HSE06 on r²SCAN geometries run on amorphous InGaZnO4 (cooled at 3 K/ps), Ga atom (bonded to 4 O at 1.83 to 1.88 Å), defect-free, quenched sample 5 (remark: such values missed their lab check; a learned potential made the glass) finished: quadrupole interaction constant C_Q of the ⁷¹Ga nucleus = 12.7 MHz